Computed values

MnZnO2 (space group Pmc21), -3% biaxial strain in the (001) plane, other dimensions held by PBE (remark: doubtful) => density of states within about 0.2 eV of the Fermi energy 0.065 states/eV per atom, spin polarisation of the electronic states near the Fermi level 74.71 %